DFT results

Q: What does MACE-MPA-0 (machine-learned potential) give for AgAuCo4Zr6 (space group I4/mmm)?
A: The bulk modulus is 121 GPa.

Q: What does HSE06 give for As substituting for P in MgIn2P2 (space group P63/mmc) (1 in 16)?
A: The density of states within about 0.4 eV of the Fermi level is 0.030 states/eV per atom.

Task: estimate the r2SCAN result for a substitutional Pt impurity at the Ru site (next to 3 Sb and 6 U) in RuSbU (space group P-62m) (1 out of 9) (remark: doubtful: it includes the strain energy of another functional's geometry).
Answer: substitution energy -0.85 eV

Q: What does LDA give for Sb substituting for In in PdIn (space group Pm-3m) (1 in 16)?
A: The density of states within about 0.4 eV of the Fermi level is 0.326 states/eV per atom.

Q: What does PBEsol give for a neutral Co vacancy in Co2In3 (space group P-3m1) (30-atom cell, In-rich)?
A: The formation energy is -0.08 eV.

Q: What does PBEsol give for a neutral Cu interstitial in Mg4NiCu2 (space group R-3m) (28-atom cell)?
A: The density of states within about 0.4 eV of the Fermi level is 0.380 states/eV per atom.

Q: What does BEEF-vdW give for HoCr6Ge6 (space group P6/mmm)?
A: The density of states within about 0.4 eV of the Fermi level is 0.959 states/eV per atom, the spin polarisation near the Fermi level is -19.72 % and the largest spin moment on one atom is 3.610 μB.

Task: estimate the rev-vdW-DF2 result for S3SiSn (space group R3c).
Answer: hole mass (harmonic mean over directions) 0.389 m_e